DFT results

InPd$_{4}$NiSn$_{2}$ (Amm2)
functional: MACE-MPA-0 (machine-learned potential)
E$_{form}$: -0.42 eV per atom